Ba₂LaNbO₆ (C2/m), v_O⁰ defect (3-fold site), 30-atom cell, from the pure elements
functional: WC
remark: doubtful: it includes the strain energy of another functional's geometry
formation energy: 6.40 eV

Cu2Sb-type MnAlGe(1 0 0) surface (P4/nmm), 7.7 Å film
functional: PBEsol
average DOS within approximately ±0.2 eV of the Fermi level: 0.641 states/eV per atom
spin polarization around the Fermi energy: -10.19 %
largest on-site spin moment: 2.591 μ_B

NbWB2 (Amm2), (010) surface, 8.0 Å film
functional: LDA
avg. NN distance rNN: 2.051 Å
z_max − z_min of the slab's atomic positions: 6.361 Å
min. internuclear distance: 1.764 Å

CuPt-type GaAs₀.₅Sb₀.₅(11-20) surface, 6.4 Å film
functional: LDA
E_vac − E_CBM: 4.75 eV

Ti₈C₅ (R-3m), Oᵢ⁰ defect, 26-atom cell
functional: PBE
average DOS within approximately ±0.4 eV of the Fermi level: 0.454 states/eV per atom

SrCuSb (P6₃/mmc)
functional: PET-OMAD-S (machine-learned potential)
E_form: -0.71 eV/atom

ordered Ta₀.₂₅Nb₀.₇₅N (P-6m2)
functional: SevenNet-0 (machine-learned potential)
E_form: -1.01 eV/atom

PbSb2O6-type CaSb₂O₆ (P-31m), Ge_Sb defect, 1 in 16
functional: PBEsol
net spin magnetisation per cell: 1.001 μ_B
largest on-site spin moment: 0.111 μ_B